At the r2SCAN meta-GGA level, the (100) surface of titanium oxide (TiO2) (space group Pbca) shows a surface formation energy of 1.20 J/m². In the lab, TiO2 (rutile, P42/mnm) shows a mean surface energy of 2.2 J/m² (anhydrous surface).
At the HSE06 hybrid DFT level, lanthanum tungsten nitride (LaWN3) (space group Pna21) shows a formation enthalpy of -1.02 eV atom⁻¹.
At the HSE06+D3 level, cadmium tin sulfide (Cd2Sn3S8) (space group R-3m) shows a theoretical band gap of 1.66 eV.
According to r2SCAN meta-GGA, calcium gold silicide (CaAu3Si) (space group P4/nmm) has a magnetic moment of 0.00 Bohr magnetons per atom.
At the DFT (PBEsol) level, Sb as a dilute alloying solute in chromium silicide (CrSi) (space group P4/nmm) shows an antimony heat of solution of 2.14 eV, a dissolution energy of antimony at saturation of 2.14 eV, a volume change per Sb solute atom of 9.8 Å3 and a change in heat of solution ΔH_sol on going from the elemental reference to saturation of 0.00 eV.
According to r2SCAN meta-GGA, CsNb30C15O6 (space group C2/m) has a crystal elongation from the Wulff construction of 1.02, a flatness of the equilibrium crystal shape of 9.5, an area fraction of the dominant facet family in the Wulff shape of 84 %, a ⟨γ⟩_Wulff of 0.57 J/m² and a sphericity Ψ of the equilibrium particle shape of 0.44.
At the r2SCAN meta-GGA level, Ca2YbCd2As2Se2 (space group R-3m) shows a bulk modulus B of 54 GPa.
According to HSEsol, Ag6Re2O8TeSe (space group P21) has a theoretical smallest valence-to-conduction band separation at the same k-point of 1.87 eV, a theoretical band gap with SOC of 1.86 eV, a density of 6.28 g cm⁻³ and an energy relative to competing phases of 68 meV/atom.
At the r2SCAN+rVV10 level, the (001) surface of CsPa3O2N4 (space group P21/m) shows a work function of 1.50 eV.
At the r2SCAN meta-GGA level, Cu as a dilute alloying solute in tantalum vanadium boride (TaVB2) (space group Pbcm) shows a copper heat of solution of 1.87 eV, a dissolution energy of copper at saturation of 1.87 eV, a volume change per Cu solute atom of 7.8 Å3 and a change in heat of solution ΔH_sol on going from the elemental reference to saturation of 0.00 eV.
According to r2SCAN+rVV10, Ca3BeCdAs2S2 (space group R-3m) has an average volume per atom of 21.8 Å³/atom.
According to r2SCAN meta-GGA, barium gold silicide (BaAuSi) (space group P63/mmc) has an elastic shear modulus of 26 GPa and an elastic modulus (E) of 68 GPa.
According to rev-vdW-DF2, Cs3Li2MgPSeS (space group Pmn21) has a magnetic moment of 0.00 Bohr magnetons per atom.
According to r2SCAN meta-GGA, Hf2MoAl3 (space group P63/mmc) has an average volume per atom of 17.5 Å³/atom.
At the r2SCAN meta-GGA level, a (010)-oriented HoWO4Br surface (space group P-1) shows a surface formation energy of 0.45 J/m².
At the r2SCAN meta-GGA level, the (100) surface of EuTiO3 (space group I4/mcm) shows a ΔE_ads of undissociated NH3 at the r²SCAN level of -1.06 eV.
At the r2SCAN meta-GGA level, the (01-13) surface of sodium zirconium nitride (NaZr2N3) (space group P-3m1) shows a surface formation energy of 1.27 J/m².
At the r2SCAN meta-GGA level, rhombohedral ErOF shows a formation enthalpy of -4.28 eV atom⁻¹.
According to QSGW, strontium zirconium nitride (SrZrN2) (space group R-3m) has a minimum direct band gap (QSGW) of 2.28 eV.
According to r2SCAN meta-GGA, hydrogen in an interstitial position in tungsten molybdenum rhenium silicide (W4Mo4Re3Si22) (space group C2/m) has an E_b of one added H atom of -1.90 eV, a change in cell volume induced by one extra hydrogen atom of 3.5 Å3 and a total magnetic moment of the cell with one extra H atom relative to the pristine cell of 0.00 μB.
According to r2SCAN meta-GGA, Zr2W3Re intermetallic (space group R-3m) (face: (0 2 1)) has an E_surf of the energetically most favourable (021) termination of 2.19 J/m² and a (021) work function for the energetically most favorable termination of 3.62 eV.
According to r2SCAN meta-GGA, MnCo4Ga3 intermetallic (space group Pmmm) has an elastic shear modulus of 94 GPa and an elastic modulus (E) of 239 GPa.
According to r2SCAN+rVV10, NaBiTeSe (space group R3m) has a bulk modulus B of 36 GPa.
According to r2SCAN meta-GGA, a (101)-oriented Ba2ZnO2Te surface (space group P4/mbm) has a surface formation energy of 0.60 J/m².
At the G0W0 with spin-orbit coupling level, LiAl7As6S2 (space group P-4m2) shows a theoretical band gap of 2.64 eV.
At the HSE06 hybrid DFT level, LiBa2IO6 (space group Fm-3m) shows a theoretical band gap of 4.21 eV.
According to r2SCAN meta-GGA, Y7TcSi8O28 (space group P1) has a bulk modulus B of 115 GPa.
According to r2SCAN meta-GGA, (H3O)LiSO4 (space group Pna21) has a magnetic moment of 0.00 Bohr magnetons per atom.
According to HSE06 hybrid DFT, magnesium zinc selenide (MgZnSe2) (space group Pmn21) has a theoretical smallest valence-to-conduction band separation at the same k-point of 2.98 eV and a theoretical band gap with SOC of 2.86 eV.
According to r2SCAN meta-GGA, ruthenium phosphide (RuP) (space group P-1) has a formation enthalpy of -0.63 eV atom⁻¹.
According to r2SCAN meta-GGA, Hf3Zr3Ta2O6N2S8 (space group P1) has a formation enthalpy of -2.35 eV atom⁻¹.
At the r2SCAN meta-GGA level, Mn3Ni9Cd8In (space group Pm) shows a ⟨γ⟩_Wulff of 0.83 J/m², an area fraction of the dominant facet family in the Wulff shape of 35 %, a flatness of the equilibrium crystal shape of 1.06, a crystal elongation from the Wulff construction of 1.66, a sphericity Ψ of the equilibrium particle shape of 0.85 and a nanoparticle formation energy (size 5 nm) of 0.123 eV atom⁻¹.